First-principles data

the learned potential PET-MAD, at its own relaxed structure and not DFT's gives LuCu2As2 (Cmcm) a mean atomic volume of the MLFF-optimized structure of 16.48 Å^3/atom, a ML-potential energy of formation for structures optimised with the same potential of -0.635 eV/atom and a MLIP energy above competing phases (MLIP-relaxed structures) of 53 meV atom⁻¹.
the learned potential PET-MAD, at its own relaxed structure and not DFT's gives ScOs4Al8 (I4/mmm) a mean atomic volume of the MLFF-optimized structure of 14.75 Å^3/atom, a ML-potential energy of formation for structures optimised with the same potential of -0.586 eV/atom and a MLIP energy above competing phases (MLIP-relaxed structures) of 34 meV atom⁻¹.